Simulation summary

Calculations on Ge on Si's site next to P on Si's site in α-quartz SiO2 [P3221] (charge 0, spin 1/2, about C1 symmetry, nucleus: O with 1 Si at 1.61 Å and 1 Ge at 1.83 Å, 1.83 Å from the atom with the most spin) with DD-PBE0 on HSE06 geometries (remark: this charge is never the stable one; the sign means little, as η is near 1) yield an e²qQ/h for ¹⁷O of -4.45 MHz.
Calculations on the point defect B_{Ge} in α-quartz germanium dioxide (charge +1, spin 1, about C1 symmetry, nucleus: O with 1 B at 1.44 Å and 1 Ge at 1.81 Å, 2.41 Å from the atom with the most spin) with HSE06 (remark: a lower, rearranged state exists; the sign means little, as η is near 1) yield an e²qQ/h for ¹⁷O of 5.45 MHz and a η of 0.98.
With r2SCAN on HSE06 geometries, we obtain for the point defect C_{O} in monoclinic hafnium oxide [#14] (charge -1, spin 1/2, on the O site with 4 Hf at a mean 2.20 Å, about C1 symmetry, nucleus: O with 4 Hf at 2.12 to 2.29 Å, 2.68 Å from the atom with the most spin) (remark: this charge is never the stable one) an e²qQ/h for ¹⁷O of -0.79 MHz and a spin-up minus spin-down electron count in the atom's Voronoi cell of 0.037 electrons.
With r2SCAN on HSE06 geometries, we obtain for a nearest-neighbor W_{In}–v_{In} pair in IGZO (InGaZnO4) [#10] (Ga and Zn ordered in rows, charge +1, spin 1/2, on the In site with 6 O at a mean 2.19 Å and the In site with 6 O at a mean 2.19 Å, about C1 symmetry, nucleus: O with 1 Zn at 2.02 Å and 2 In at 2.22 to 2.23 Å, with the most spin) an e²qQ/h for ¹⁷O of -12.5 MHz and a spin-up minus spin-down electron count in the atom's Voronoi cell of 0.809 electrons.
Calculations on the point defect Fe_{Hf} in HZO (HfZrO4) [#7] (polar orthorhombic phase, Hf and Zr in alternate (001) planes, charge +2, spin 2, about C1 symmetry, nucleus: O with 1 Fe at 1.88 Å, 1 Hf at 2.16 Å and 1 Zr at 2.33 Å, 1.88 Å from the atom with the most spin) with r2SCAN on HSE06 geometries (remark: a lower, rearranged state exists; the ground state is unsure; the sign means little, as η is near 1) yield an e²qQ/h for ¹⁷O of 5.54 MHz.
With r2SCAN on HSE06 geometries, we obtain for a nearest-neighbor Si_{Al}–v_{Al} pair in alpha-alumina [#167] (charge 0, spin 1, about C1 symmetry, nucleus: O with 4 Al at 1.85 to 2.08 Å, 2.3 Å from the atom with the most spin, mean of 2 alike) an e²qQ/h for ¹⁷O of 3.28 MHz and a spin-up minus spin-down electron count in the atom's Voronoi cell of 0.138 electrons.
With r2SCAN on HSE06 geometries, we obtain for the point defect Zn_{In} in bixbyite indium oxide (charge +1, spin 1, on the In site with 6 O at a mean 2.19 Å, about C2 symmetry, nucleus: O with 4 In at 2.14 to 2.29 Å, 2.66 Å from the atom with the most spin, mean of 2 alike) (remark: a lower, rearranged state exists) an e²qQ/h for ¹⁷O of -1.55 MHz and a spin-up minus spin-down electron count in the atom's Voronoi cell of 0.131 electrons.